DFT results

Sr2MnO4 (space group I4/mmm, #139), gap: own, wavelength: 248, period: 100, width: 30, height: 150
functional: r²SCAN with the gap of VASP's r²SCAN, with independent particles
248 nm refractive index (RI) of the film: 2.05
thin-film extinction coefficient (k) at λ = 248 nm: 0.82